{"compound": "Zn3HgW2O8", "space_group": "P1", "method": "MACE-MPA-0+D3(BJ) (machine-learned potential)", "Debye temperature from elastic wave velocities [K]": 287.0}
{"compound": "Sc2InN", "space_group": "R-3m", "method": "HSE06", "Debye temperature from elastic wave velocities [K]": 486.9}
{"compound": "Ta3Mo5", "space_group": "Cmmm", "method": "PBEsol", "Debye temperature from elastic wave velocities [K]": 379.1}
{"compound": "MgCd4S5", "space_group": "R3m", "method": "PBEsol", "Debye temperature from elastic wave velocities [K]": 233.8}
{"compound": "InAuNiSn", "space_group": "P3m1", "method": "PBEsol", "Debye temperature from elastic wave velocities [K]": 230.2}
{"compound": "HgSnSe2", "space_group": "P4/mmm", "method": "rVV10", "Debye temperature from elastic wave velocities [K]": 185.7}
{"compound": "MgCuZn2", "space_group": "I-4m2", "method": "PBEsol", "Debye temperature from elastic wave velocities [K]": 246.7}
{"compound": "V6RuMo", "space_group": "Amm2", "method": "PBEsol", "Debye temperature from elastic wave velocities [K]": 405.8}
{"compound": "SrCaMgPAs", "space_group": "Cmc21", "method": "PBEsol", "Debye temperature from elastic wave velocities [K]": 335.2}
{"compound": "CaLaAsTe", "space_group": "R3m", "method": "r²SCAN", "Debye temperature from elastic wave velocities [K]": 263.4}
{"compound": "SrAuSi", "space_group": "P-6m2", "method": "HSEsol", "Debye temperature from elastic wave velocities [K]": 242.7}
{"compound": "ZrIn2Al", "space_group": "I-4m2", "method": "PBEsol", "Debye temperature from elastic wave velocities [K]": 359.1}
{"compound": "KNaMg2Ge4O10F2", "space_group": "C2/m", "method": "PBEsol", "Debye temperature from elastic wave velocities [K]": 358.2}
{"compound": "HfNbFe", "space_group": "Imma", "method": "HSE06", "Debye temperature from elastic wave velocities [K]": 340.7}
{"compound": "BaSeWO6", "space_group": "P3", "method": "r²SCAN", "Debye temperature from elastic wave velocities [K]": 231.5}
{"compound": "Na2LiSb", "space_group": "P63/mmc", "method": "PBEsol", "Debye temperature from elastic wave velocities [K]": 277.8}